First-principles data

Calculations on spinel MgIn2Se4 with r2SCAN0 yield a calculated band gap of 2.90 eV.
Calculations on AlInV2O8 in C2/m with r2SCAN yield a bulk modulus of 105 GPa.
Calculations on CoCu5 in Cmmm (on the lattice of PdCu5) with r2SCAN yield a lowest optical phonon at the zone centre (negative if imaginary) of 144.2 cm⁻¹.
With rSCAN, we obtain for KNa2As in Fm-3m a volume of 24.7 Å³ per atom.
With r2SCAN, we obtain for In2SSe2 in Cm (remark: doubtful) a mean electronic relative permittivity of 6.240 and a long-wavelength refractive index (mean over directions) of 2.498.
Experiment gives MgTiO3 (R-3) a formation enthalpy of -3.2597 eV/atom (298.15 K, solution calorimetry). Calculations on LiNbO3-type MgTiO3 in R3c with PBEsol yield a formation energy of -3.06 eV per atom.
Calculations on HfTiSe2Te2 in Pm (+0.5% (100) biaxial strain) with rVV10 yield a density of states within about 0.2 eV of the Fermi level of 0.356 states/eV per atom, an energy relative to the unstrained cell of 0.336 meV/atom and a mean in-plane stress, positive in tension of 0.480 GPa.
Calculations on Ti3Pt3PbSi2 in Imm2 with PBEsol yield a lowest optical phonon at the zone centre (negative if imaginary) of 89.37 cm⁻¹.
Calculations on CN in Pnnm (-4.5% equibiaxial strain in (010), other strain components zero) with PET-OMat-S (machine-learned potential) yield a lowest optical phonon at the zone centre (negative if imaginary) of 351.3 cm⁻¹.
Calculations on Cs2RbInI4 in P2/m with r2SCAN+rVV10 yield a formation energy of -1.62 eV per atom.
With PBEsol, we obtain for BaMgAg2In in I-4m2 a resistivity at 300 K of 19.0 μΩ cm.
With r2SCAN, we obtain for Zr3CdC in Pm-3m a resistivity at 300 K of 33.2 μΩ cm.
With SevenNet-0 (machine-learned potential), we obtain for Lu3GaSiGe3O14 in C2/m (remark: doubtful: the cell and its end members may not have kept one structure) an energy of mixing from Lu4SiGe3O14 and Ga4SiGe3O14 in the R-3m structure of -13.21 meV/atom.
Calculations on TiNiRu5 in P4/mmm with r2SCAN (remark: without LO-TO splitting) yield a highest zone-center phonon frequency of 300 cm⁻¹.
Calculations on Ti2NbFe2Pd in I4/mmm with PBEsol yield a volume of 13.7 Å³ per atom.
With AM05, we obtain for cubic CdO2 in Pa-3 a calculated smallest direct gap of 1.272 eV.